Q: What does r2SCAN give for FeCo<sub>2</sub>Ge (P4/mmm, No. 123) ((001) plane strained biaxially by +1.6%, remaining dimensions unchanged)?
A: The density of states within about 0.2 eV of the Fermi level is 0.251 states/eV per atom, the mean Fermi velocity is 6.005 10⁵ m/s, the spin polarisation near the Fermi level is 28.51 % and the largest spin moment on one atom is 3.068 μB.

Q: What does HSE06 give for Co<sub>8</sub>Pt (I4/mmm, No. 139) (fixed Co<sub>8</sub>Ni cell)?
A: The density of states within about 0.2 eV of the Fermi level is 0.397 states/eV per atom, the spin polarisation near the Fermi level is -51.90 % and the largest spin moment on one atom is 2.059 μB.

Q: What does LAK give for Ta<sub>2</sub>Ni<sub>7</sub> (C2/m, No. 12)?
A: The density of states within about 0.2 eV of the Fermi level is 0.666 states/eV per atom.

Q: What does MS-B86bl give for Sc<sub>3</sub>RuIr<sub>2</sub>Ga<sub>3</sub> (P-62m, No. 189) (fixed Sc<sub>3</sub>RuCo<sub>2</sub>Ga<sub>3</sub> cell) (remark: doubtful)?
A: The density of states within about 0.2 eV of the Fermi level is 0.735 states/eV per atom.

Task: estimate the r²SCAN+rVV10 result for TaNb<sub>4</sub>C<sub>5</sub> (R-3m, No. 166) (at a pressure of 6 GPa).
Answer: density of states within about 0.2 eV of the Fermi level 0.364 states/eV per atom

Q: What does WC give for alpha′-CoFe (uniaxial strain ε = +1.6% along [001])?
A: The density of states within about 0.2 eV of the Fermi level is 0.818 states/eV per atom, the mean Fermi velocity is 3.653 10⁵ m/s, the spin polarisation near the Fermi level is -61.62 % and the largest spin moment on one atom is 2.737 μB.
In experiments on unstrained Fe0.5Co0.5 (B2, Pm-3m), the ordered moment is 3 μB (for Fe, ordered alloy, approximate value, polarised neutron diffraction).

Task: estimate the PBEsol result for BaAuP (P-6m2, No. 187) (+1.5% [0001] uniaxial strain, lateral dimensions fixed).
Answer: density of states within about 0.2 eV of the Fermi level 0.188 states/eV per atom, energy relative to the unstrained cell 1.610 meV/atom and uniaxial stress, positive in tension 1.350 GPa

Task: estimate the HSE06 result for HgCu<sub>8</sub> (I4/mmm, No. 139).
Answer: density of states within about 0.2 eV of the Fermi level 0.237 states/eV per atom